{"compound": "As4GeHg2Sn", "space_group": "No. 82", "method": "r2SCAN+rVV10", "remark": "only rough, in a semimetal", "middle principal plasma frequency normalised by the highest": 0.82}
{"compound": "HfNTi", "space_group": "No. 12", "method": "r2SCAN meta-GGA", "density ρ [g/cm^3]": 9.46, "ΔE vs. competing phases [meV per atom]": 103, "cohesive energy [eV/atom]": 6.62, "total DOS at the Fermi energy [per eV per atom]": 0.56}